Simulation summary

We ran r²SCAN+D3(BJ)-ATM on CaLaIn₄ (Imm2) (uniaxially strained by -1% along [100]) and found that its N(E) within ~0.2 eV of EF is 0.497 states/eV per atom, its E_strain is 0.646 meV per atom and its axial stress under uniaxial loading (tensile positive) is -0.771 GPa. We ran revTPSS on InAl₄N₂As₃ (R3m) and found that its N(E) within ~0.2 eV of EF is 0.086 states/eV per atom. We ran DFT-LDA on SnGeSeTe (P2₁/m) (uniaxial ε_[010] = +2%, ε⊥ = 0) and found that its lowest zone-center optical phonon frequency (negative if imaginary) is 30.84 cm-1. When In₂Ga₃As₂Sb₃ (R3m) (+0.5% isotropic strain within the (101̄0) plane) is calculated with HSE06 hybrid DFT, the volume per atom is 29 Å³ per atom. When HfSnS₄ (P3m1) (+1.5% isotropic strain within the (0001) plane) is calculated with r²SCAN+D3(BJ), the volume per atom is 23 Å³ per atom. We ran PET-MAD-S 1.6+D3(BJ) (machine-learned potential) on Mg₂Al₂S₂Se₃ (P3̄m1) and found that its lowest zone-center optical phonon frequency (negative if imaginary) is 39.94 cm-1. When rock-salt InN (uniaxial ε_[110] = +3%, ε⊥ = 0) is calculated with optB88-vdW, the lowest zone-center optical phonon frequency (negative if imaginary) is 197.4 cm-1. When NbSSe (P3m1) is calculated with LDA (VWN), the N(E) within ~0.4 eV of EF is 0.728 states/eV per atom.